1. MnCu4In3 (P3m1), on the lattice of AgCu4In3: DFT-PBEsol net magnetization 0.49 μ_B/atom
2. Cr2TiZr2N5 (R3m): DFT-r2SCAN unit-cell edge length a 3.109 angstrom, unit-cell edge length c 36.87 angstrom, mass per unit volume 6.525 g/cm³, mean distance to the closest neighbouring atom 2.145 angstrom
3. Ir2Ni (P-3m1), +1.5% biaxial strain in the (11-20) plane: PBEsol+SOC N(E) within ~0.2 eV of EF 1.394 states/eV per atom, Fermi-surface average of vF 3.457 10⁵ m/s
4. Mn3Co5Pd2 (P3m1): DFT-r2SCAN net magnetization 2.01 μ_B/atom
5. Pt2NbS6 (C2/m): DFT (LDA) (remark: doubtful: it includes the strain energy of another functional's geometry) formation enthalpy -0.75 eV atom⁻¹
6. C10H8BrN3O2 (P21/m): DFT (LDA) (remark: doubtful: it includes the strain energy of another functional's geometry) formation enthalpy -0.14 eV atom⁻¹
7. K2BiSbO4 (C2): DFT-r2SCAN volume per atom 18.9 Å^3/atom
8. ZrPdAuIn (F-43m): DFT-PBEsol (remark: without LO-TO splitting) highest optical phonon frequency at Γ 156 1/cm
9. Cu2Au3Sn (Cmmm): BEEF-vdW N(E) within ~0.2 eV of EF 0.309 states/eV per atom
10. WNi3 (P21/m): DFT-r2SCAN N(E) within ~0.4 eV of EF 0.656 states/eV per atom
11. BiAs2Te3 (P-3m1): rev-vdW-DF2 calculated Eg 0.00 eV
12. CdMgSe2 (P3m1), +3.6% shear strain between [11-20] and [1-100]: DFT-PBEsol strain energy 1.552 meV atom⁻¹, σ_shear 0.506 GPa